Simulation summary

| formula | symmetry | case | functional | remark | result |
|---|---|---|---|---|---|
| Rh2CuAl3 | P4/mmm | - | OFR2 | - | DOS near EF (about ±0.2 eV) 0.234 states/eV per atom |
| 6R-TaSe2 | R3m, No. 160 | substitutional Co on the Ta site (site 2 of 2), substituted fraction x = 1/8 | DFT (PBEsol) | doubtful: it includes the strain energy of another functional's geometry | energy of substitution 2.00 eV |
| SrMgZn2F8 | Cmmm, No. 65 | (100) surface plane, d_slab = 10.1 Å | HISS | doubtful: it includes the strain energy of another functional's geometry | γ_surf 0.60 J/m² |
| Cr8Rh | I4/mmm, No. 139 | neutral N interstitial, rhodium-rich, 27 atoms/cell | DFT (r2SCAN) | - | formation energy -0.18 eV |
| Pb6Se3STe2 | C2, No. 5 | - | DFT (PBEsol) | - | formation enthalpy -0.46 eV/atom |
| CaIn2SnBi2 | Pmc21, No. 26 | - | PET-MAD-S 1.6 (machine-learned potential) | doubtful: it relaxed to a cell whose proportions differ from the given one's by over 8% | G_VRH 8.94 GPa; Hill Young's modulus EH 24.62 GPa; νH 0.377; aggregate compressional wave velocity VP 2.488 km/s; shear sound speed (polycrystalline) 1.105 km/s; elastic-constant Debye temperature TD 118.8 K |
| TiPd5Cu2 | I4/mmm | (100) surface, 9.8 Å film | hybrid DFT (HSE06) | - | DOS near EF (about ±0.2 eV) 0.240 states/eV per atom |
| TaRuFeAl | F-43m, No. 216 | - | PET-OMat-S+D3(BJ) (machine-learned potential) | - | K0 237 GPa |
| NiAs-type PtSn | - | substitutional Cu on the Sn site, substituted fraction x = 1/16 | PET-OMat-S (machine-learned potential) | - | energy of substitution 1.38 eV |
| RbKPtTe2 | Imm2, No. 44 | - | DFT (r2SCAN) | doubtful | direction-averaged hole mass mh (harmonic mean) 1.605 m0 |
| Zr2Ti2VC5 | R-3m, No. 166 | neutral vanadium-on-Ti antisite, supercell size: 40 atoms, reference: pure elements | DFT (r2SCAN) | - | formation energy 1.11 eV |
| Sr2ScRuO6 | R-3, No. 148 | substitutional N on the O site, substituted fraction x = 1/18 | DFT (r2SCAN) | not the ground state | largest local spin magnetic moment μ_spin 1.742 μ_B |